YTiNO2 [I212121, orthorhombic], neutral V_N defect, 40-atom supercell, elemental reference states | SevenNet-l3i5+D3(BJ) (machine-learned potential) | formation energy 3.3 eV
Ir3Cu [C2/m, monoclinic], neutral C_i defect, Ir-rich limit, 36-atom supercell | HSE06 (remark: doubtful: it includes the strain energy of another functional's geometry) | formation energy 1.5 eV